Simulation summary

Formula	Symmetry	Case	Theory	Calculated smallest direct gap [eV]
C4H5N3O5	P-1	-3.6% biaxial strain in the (001) plane	r2SCAN+D4	2.879